[G0W0@ωB97X-D3(BJ)//ωB97X-D3(BJ)] gaseous SiMe3(dmae), name: (2-dimethylaminoethoxy)trimethylsilane (remark: not checked against measurements): negative of the energy of occupied level 18 relative to vacuum, counted from the highest, degenerate levels grouped = 21.2 eV, negative of the energy of occupied level 19 relative to vacuum, counted from the highest, degenerate levels grouped = 21.8 eV, negative of the energy of occupied level 20 relative to vacuum, counted from the highest, degenerate levels grouped = 22.7 eV, negative of the energy of occupied level 21 relative to vacuum, counted from the highest, degenerate levels grouped = 23.0 eV, negative of the energy of occupied level 22 relative to vacuum, counted from the highest, degenerate levels grouped = 23.9 eV, negative of the energy of occupied level 23 relative to vacuum, counted from the highest, degenerate levels grouped = 28.6 eV